[ωB97M-V//ωB97X-D3(BJ)] gas-phase dissociation HfCp2Cl2⁺ → HfCp2Cl + Cl⁺ (remark: not checked against measurements): dissociation energy at 0 K = 9.22 eV
[ωB97M-V//ωB97X-D3(BJ)] gas-phase dissociation YH(OMe)2⁻ → Y(OMe)2⁻ + H (remark: not checked against measurements): dissociation energy at 0 K = 2.64 eV